RbLiSnCl6 (P312), (11-20) surface, 13.0 Å film by PBEsol+D3(BJ) (remark: doubtful: it includes the strain energy of another functional's geometry) => surface energy 0.48 J/m2
In$_{3}$Ga$_{5}$As$_{8}$ (P1), $\mathrm{V_{As}}^{0}$ defect (site 8 of 8), 32-atom host supercell, chemical potentials taken from the elemental phases by DFT-PBEsol => defect formation energy 2.54 eV
(010)-oriented CaMg$_{5}$Sn$_{6}$ surface (C2/m), film thickness 21.5 Å by DFT-PBEsol => work function φ 3.84 eV
MoCo$_{2}$Al (P4/mmm), $\mathrm{V_{Al}}^{0}$ defect, 32-atom host supercell, chemical potentials taken from the elemental phases by PET-OMat-S (machine-learned potential) => defect formation energy 2.96 eV
HgTeSe$_{2}$ (C2/m), freestanding sheet, 5L by GW (G0W0 from r2SCAN) => calculated band gap 1.27 eV
PtSe$_{2}$Br$_{2}$ (C2/m) by r2SCAN+rVV10 => hole effective mass (harmonic mean over directions) 0.784 mₑ
CaCoC2O6 (R-3), neutral Ca-on-Co antisite, 40-atom cell by MVS => calculated energy separation between the highest filled and lowest empty states 1.008 eV
Pt$_{2}$SSe$_{2}$Te (P2$_{1}$), freestanding sheet, 2L by rev-vdW-DF2 => average electron effective mass 0.63 mₑ
AgSe2O5 (P-1), Cu substituting for Ag, 1 in 4 by r2SCAN+D3(BJ) => total spin moment per cell 0.000 Bohr magnetons, maximum spin magnetic moment on a single atom 0.615 Bohr magnetons
Sc$_{4}$Pd$_{2}$AuIn (R$\bar{3}$m) by DFT-HSE06 => calculated band gap 0.00 eV
Tl5Te2Br (I4/mcm), neutral Tl-on-Te antisite, 32-atom cell, from the pure elements by r2SCAN+rVV10+SOC (remark: doubtful: it includes the strain energy of another functional's geometry) => defect formation energy 2.27 eV
Ge$_{3}$Si$_{2}$ (I4$_{1}$/amd) by DFT-HSE06 => unit cell dimension a 3.945 angstrom, unit cell dimension c 27.84 angstrom, crystallographic density D$_{x}$ 4.202 g/cc, average nearest-neighbor distance ⟨d$_{NN}$⟩ 2.401 angstrom, minimum pair distance r$_{min}$ (H atoms omitted) 2.374 angstrom